Task: estimate the DFT (PBEsol) result for tetragonal O8Ti3Zr in I-42m, #121 (remark: doubtful: it includes the strain energy of another functional's geometry).
Answer: energy of mixing from ZrO2 and TiO2 in the P42/nmc structure -7.112 meV/atom

Task: estimate the DFT-LDA result for tetragonal O8TiZr3 in I-42m, #121.
Answer: energy of mixing from ZrO2 and TiO2 in the P42/nmc structure -19.22 meV/atom